1. LuCuAl (P31m), neutral Al-on-Cu antisite (6-fold site), 27-atom cell, from the pure elements: AM05 (remark: doubtful: it includes the strain energy of another functional's geometry) defect formation enthalpy ΔH$_{f}$ 0.39 eV
2. ScMnAlS4 (Imma), neutral Sc-on-Mn antisite, 28-atom cell, from the pure elements: r²SCAN+rVV10 defect formation enthalpy ΔH$_{f}$ -2.54 eV
3. VNbO$_{4}$ (Cm), neutral vanadium on the Nb site (site 2 of 2), 36 atoms per supercell, pure elements as reference: GGA-PBEsol defect formation enthalpy ΔH$_{f}$ 0.58 eV
4. MnFe$_{2}$PtNi$_{2}$ (Pmmm), neutral Ni on the Mn site ($\mathrm{Ni_{Mn}}$), 36 atoms per supercell, pure elements as reference: GGA-PBEsol defect formation enthalpy ΔH$_{f}$ 0.30 eV
5. Cd$_{7}$SnS$_{2}$Se$_{6}$ (P1), neutral Se on the S site ($\mathrm{Se_{S}}$) (next to 6 Cd), 32 atoms per supercell, pure elements as reference: r²SCAN defect formation enthalpy ΔH$_{f}$ 0.13 eV
6. ordered Na$_{0.5}$Li$_{0.5}$TaS$_{2}$ (P-3m1), neutral Li on the Na site ($\mathrm{Li_{Na}}$), 72 atoms per supercell, pure elements as reference: GGA-PBEsol defect formation enthalpy ΔH$_{f}$ -0.19 eV
7. WV$_{3}$SeTe$_{7}$ (R3m), neutral W on the Te site ($\mathrm{W_{Te}}$) (site 6 of 7), 36 atoms per supercell, pure elements as reference: HSE (remark: doubtful: it includes the strain energy of another functional's geometry) defect formation enthalpy ΔH$_{f}$ 3.91 eV
8. Al2Te2ClI (Cm), neutral Te vacancy (site 2 of 2), 36-atom cell, from the pure elements: PET-OMat-S (machine-learned potential) (remark: doubtful: it includes the strain energy of another functional's geometry) defect formation enthalpy ΔH$_{f}$ 2.34 eV
9. NbCoAs (Pnma), neutral Nb vacancy ($\mathrm{V_{Nb}}$), 24 atoms per supercell, pure elements as reference: SevenNet-0 (machine-learned potential) defect formation enthalpy ΔH$_{f}$ 0.70 eV
10. Ti$_{3}$VSi$_{2}$Ge$_{2}$ (Pmmm), neutral Ge vacancy ($\mathrm{Vac_{Ge}}$), 32 atoms per supercell, pure elements as reference: HSE (remark: doubtful: it includes the strain energy of another functional's geometry) defect formation enthalpy ΔH$_{f}$ 2.29 eV
11. ordered Hf$_{1.5}$Zr$_{0.5}$Pd (P4mm), neutral Zr on the Hf site ($\mathrm{Zr_{Hf}}$) (next to 9 Hf and 5 Pd), 24 atoms per supercell, pure elements as reference: vdW-DF3-opt2 defect formation enthalpy ΔH$_{f}$ 0.04 eV
12. LaRh$_{2}$P$_{2}$ (P3$_{2}$21), neutral Rh on the P site ($\mathrm{Rh_{P}}$), 30 atoms per supercell, pure elements as reference: r²SCAN defect formation enthalpy ΔH$_{f}$ 2.20 eV
13. Mg2PtPd3 (Cmmm), neutral B interstitial, 36-atom cell, from the pure elements: MACE-MPA-0 (machine-learned potential) defect formation enthalpy ΔH$_{f}$ 0.63 eV
14. MgScAu$_{4}$Zn$_{2}$ (R-3m), neutral Au on the Mg site ($\mathrm{Au_{Mg}}$), 32 atoms per supercell, pure elements as reference: OFR2 (remark: doubtful: it includes the strain energy of another functional's geometry) defect formation enthalpy ΔH$_{f}$ 1.37 eV
15. Ta$_{3}$W$_{2}$Mo$_{4}$ (P-3m1), neutral Mo vacancy ($\mathrm{V_{Mo}}$) (next to 1 Mo, 4 Ta and 3 W), 36 atoms per supercell, pure elements as reference: HSE (remark: doubtful: it includes the strain energy of another functional's geometry) defect formation enthalpy ΔH$_{f}$ 4.46 eV
16. MnRh$_{4}$CuGa$_{2}$ (P4/mmm), neutral Ga on the Mn site ($\mathrm{Ga_{Mn}}$), 32 atoms per supercell, pure elements as reference: r²SCAN (remark: not the ground state) defect formation enthalpy ΔH$_{f}$ -0.66 eV
17. Na$_{3}$VBr$_{6}$ (C2), neutral Br vacancy ($\mathrm{Vac_{Br}}$) (site 2 of 3), 30 atoms per supercell, pure elements as reference: GGA-PBEsol defect formation enthalpy ΔH$_{f}$ 1.92 eV
18. Sc2HfZr4Ti (P4/mmm), neutral Ti-on-Sc antisite (next to 4 Hf and 8 Zr), 32-atom cell, from the pure elements: r²SCAN+D3(BJ) (remark: doubtful: it includes the strain energy of another functional's geometry) defect formation enthalpy ΔH$_{f}$ 0.20 eV
19. MgLa$_{2}$Sn$_{9}$ (P4/mmm), neutral Mg on the La site ($\mathrm{Mg_{La}}$), 24 atoms per supercell, pure elements as reference: GGA-PBEsol defect formation enthalpy ΔH$_{f}$ 2.32 eV
20. HfMoSb (I4/mmm), neutral Mo-on-Sb antisite, 30-atom cell, from the pure elements: PET-OMat-S (machine-learned potential) defect formation enthalpy ΔH$_{f}$ 2.91 eV
21. TaSe4 (C2/c), neutral Se-on-Ta antisite, 30-atom cell, Se-rich: GGA-PBEsol defect formation enthalpy ΔH$_{f}$ 2.00 eV
22. CdZn$_{6}$O$_{7}$ (Imm2), neutral O vacancy ($\mathrm{V_{O}}$) (site 4 of 4), 28 atoms per supercell, pure elements as reference: HSE defect formation enthalpy ΔH$_{f}$ 2.79 eV
23. Na$_{3}$Mg$_{2}$BiO$_{6}$ (C2/m), neutral Bi on the Mg site ($\mathrm{Bi_{Mg}}$), 36 atoms per supercell, pure elements as reference: r²SCAN defect formation enthalpy ΔH$_{f}$ 5.88 eV
24. GaAlNP (Cm), neutral Ga vacancy ($\mathrm{V_{Ga}}$) (next to 2 N), 36 atoms per supercell, pure elements as reference: MACE-MPA-0 (machine-learned potential) defect formation enthalpy ΔH$_{f}$ 1.92 eV
25. CaMg$_{5}$Sc$_{4}$ (P4/mmm), neutral Sc vacancy ($\mathrm{V_{Sc}}$) (next to 8 Mg and 6 Sc), 40 atoms per supercell, pure elements as reference: PET-MAD-S 1.6 (machine-learned potential) defect formation enthalpy ΔH$_{f}$ 1.38 eV
26. La$_{2}$Ir$_{2}$Pt$_{2}$P$_{3}$ (I-4m2), neutral P vacancy ($\mathrm{V_{P}}$) (4-fold site), 36 atoms per supercell, pure elements as reference: r²SCAN defect formation enthalpy ΔH$_{f}$ 3.89 eV
27. Ni3GeSi2 (P21/m), neutral Ge-on-Ni antisite (next to 1 Ge, 4 Ni and 5 Si), 24-atom cell, from the pure elements: r²SCAN+rVV10 defect formation enthalpy ΔH$_{f}$ 3.90 eV
28. ordered Sn$_{0.25}$Ge$_{0.1875}$Si$_{0.5625}$ (Pm), neutral interstitial Ge ($\mathrm{Ge_{i}}$), 32 atoms per supercell, pure elements as reference: r²SCAN (remark: doubtful) defect formation enthalpy ΔH$_{f}$ 3.50 eV
29. V3W (P4/mmm), neutral V-on-W antisite, 32-atom cell, W-rich: MACE-MPA-0 (machine-learned potential) defect formation enthalpy ΔH$_{f}$ 0.32 eV
30. PtAl4Si (R-3m), neutral Pt vacancy, 24-atom cell, from the pure elements: r²SCAN+SOC defect formation enthalpy ΔH$_{f}$ 4.42 eV
31. RaSrBr$_{4}$ (R-3m), neutral Br vacancy ($\mathrm{V_{Br}}$) (4-fold site), 24 atoms per supercell, pure elements as reference: GGA-PBEsol defect formation enthalpy ΔH$_{f}$ 4.10 eV
32. Ba2Au2Al6Si3 (I4mm), neutral Al vacancy (4-fold site), 26-atom cell, from the pure elements: vdW-DF2 (remark: doubtful: it includes the strain energy of another functional's geometry) defect formation enthalpy ΔH$_{f}$ -0.23 eV